[PBEsol on rescaled r2SCAN geometries] Ru (P6₃/mmc), substitutional Al-Ti pair (both on Ru sites), 96-site supercell, 5.05 Å apart, on lattice sites 5.06 Å apart, sharing 1 host neighbour (remark: the same calculation in r2SCAN missed its lab check on indium's pairs in Cu and Ag): binding energy (positive if they attract) = 0.047 eV
[PBEsol on rescaled r2SCAN geometries] Mo (Im3̄m), Cu_Mo–Cu_Mo defect pair, 108-site supercell (remark: the same calculation in r2SCAN missed its lab check on indium's pairs in Cu and Ag): binding energy (of the most stable configuration found, positive if they attract) = 0.213 eV
[PBEsol on rescaled r2SCAN geometries] Al (Fm-3m), Mo-N pair (Mo on Al's site and interstitial N), 108-site supercell, 4.29 Å apart, sharing 1 host neighbour, N beside 4 Al (remark: not checked against measurements; the interaction reaches far, so further shells and periodic images may matter; may not be converged with the k-mesh): binding energy (positive if they attract) = 0.106 eV